Si5C3Ge2 [Imm2]
functional: PET-OMat-S (machine-learned potential)
bulk modulus: 130 GPa

CuSbPCl [P3m1], sheet, 4 layers
functional: PBEsol+D3
theoretical band gap: 0.00 eV

monoclinic GeSn2S3Se3 [Cm]
functional: rev-vdW-DF2
volume: 23.5 Å³ per atom

trigonal CuGaS2 (copper thiogallate) [P3m1], (11-20) facet, 7.5-Å-thick slab
functional: LDA
ionization potential: 5.49 eV

rhombohedral ordered W0.25Mo0.75 [R-3m]
functional: GGA-PBE
lattice constant a: 8.950 Å
lattice constant c: 2.743 Å
density: 12.35 g/cm³
mean distance to the nearest neighbour: 2.741 Å
shortest distance between two atoms: 2.741 Å

tetragonal GeSc2Te4(100) [I-4m2], 5.9-Å-thick slab
functional: GGA-PBE
ionization potential: 5.00 eV

monoclinic In3Al5P3As2Sb3 [Pm]
functional: GGA-PBEsol
energy of mixing from In8P3As2Sb3 and Al8P3As2Sb3 in the Pm structure: 13.88 meV/atom

B2 AlRh [Pm-3m], Cu substituting for Al, 1 in 16
functional: GGA-PBE
density of states within about 0.4 eV of the Fermi level: 0.234 states/eV per atom

monoclinic Zn8Cd2TeS5Se4 [Pm]
functional: Stillinger-Weber (force field)
transverse speed of sound in a polycrystal: 2.623 km/s
elastic Debye temperature: 307.7 K

Pt (platinum), (111)-oriented film, around 14 angstroms thick, outermost platinum swapped out for ruthenium
functional: GGA-PBEsol
density of states within about 0.2 eV of the Fermi level: 1.490 states/eV per atom

Sn2Ge2Te5Se3, 2D form
functional: r²SCAN
energy of formation: -0.05 eV per atom

monoclinic ordered MoSe0.5S1.5 [Cm], 2D form, 1 ML
functional: vdW-DF-C09
electron affinity: 4.22 eV

ZrTiO4 [Pmma], (100) surface, 5.8 Å film
functional: GGA-PBE
electron affinity: 4.32 eV

Zr8N8Cl6IBr, 2D form
functional: r²SCAN
theoretical band gap: 2.24 eV

trigonal MoTaN2(10-10) [P-3m1], 4.9-Å-thick slab
functional: LDA
mean distance to the nearest neighbour: 2.094 Å
distance between the film's outermost nuclei: 3.719 Å
shortest distance between two atoms: 2.080 Å

tetragonal ScBSe3 [I-4m2], Ge dopant on a B site, at a (001) biaxial strain of -1.5% (ordered structure's axes), site fraction 1/5
functional: SevenNet-0 (machine-learned potential)
substitution energy: -1.22 eV

hexagonal Ag2Ba2CS(11-20) [P-6m2], 6.4-Å-thick slab
functional: GGA-PBEsol
mean distance to the nearest neighbour: 2.557 Å
distance between the film's outermost nuclei: 5.805 Å
shortest distance between two atoms: 2.079 Å

monoclinic NiFeB2(010) [P21/m], 6.0-Å-thick slab
functional: GGA-PBEsol
remark: doubtful
mean distance to the nearest neighbour: 1.910 Å
distance between the film's outermost nuclei: 4.435 Å
shortest distance between two atoms: 1.754 Å

Co2NiCu2 [Immm], (001) surface, 12.4 Å film
functional: LDA
density of states within about 0.2 eV of the Fermi level: 1.292 states/eV per atom
spin polarisation near the Fermi level: -66.53 %
largest spin moment on one atom: 1.738 μB

trigonal Al3Cu2 [P-3m1], neutral H interstitial, 30-atom simulation cell, Al-rich chemical potentials
functional: RPBE
remark: doubtful: it includes the strain energy of another functional's geometry
defect formation energy: 0.83 eV

NbVN2 [Pmm2], Ta substituting for V, 1 in 8
functional: GGA-PBE
density of states within about 0.4 eV of the Fermi level: 0.176 states/eV per atom

InCuNa2P2, (001)-oriented film, around 7 angstroms thick, outermost sodium swapped out for lithium
functional: GGA-PBE
ionization potential: 3.43 eV

rhombohedral TaHfSi2 [R-3m]
functional: LDA
density of states within about 0.4 eV of the Fermi level: 0.488 states/eV per atom

cubic LaB6 (lanthanum hexaboride) [Pm-3m], (110) facet, 11.7-Å-thick slab
functional: GGA-PBE
density of states within about 0.2 eV of the Fermi level: 0.209 states/eV per atom

wurtzite indium monophosphide(10-10) [P63mc], 10.9-Å-thick slab
functional: PET-OMAD-S (machine-learned potential)
surface energy: 0.61 J/m²
expt.: InP (F-43m): surface energy 0.86 J/m² ((110) face, fracture surface energy)

LiZn3 [P63/mmc]
functional: GGA-PBE
lattice constant a: 5.524 Å
lattice constant c: 4.382 Å
density: 5.825 g/cm³
mean distance to the nearest neighbour: 2.704 Å
shortest distance between two atoms: 2.704 Å

monoclinic Fe2Cr3(100) [C2/m], 17.1-Å-thick slab
functional: LDA
surface energy: 3.57 J/m²

trigonal Sn2GeSeTe2(11-20) [P3m1], 4.3-Å-thick slab
functional: r²SCAN
mean distance to the nearest neighbour: 2.763 Å
distance between the film's outermost nuclei: 2.039 Å
shortest distance between two atoms: 2.574 Å

FePt, (110)-oriented film, around 8 angstroms thick, outermost iron swapped out for ruthenium
functional: r²SCAN
net moment: 1.42 μB per atom

epsilon-SnAg3(100), 7.1-Å-thick slab
functional: MACE-MPA-0 (machine-learned potential)
surface energy: 0.57 J/m²

tetragonal ThSbTe(100) [P4/nmm], 10.9-Å-thick slab
functional: r²SCAN
work function: 4.06 eV

trigonal LuYLa2O6 [P3m1]
functional: GGA-PBEsol
remark: doubtful: it includes the strain energy of another functional's geometry
energy of formation: -3.45 eV per atom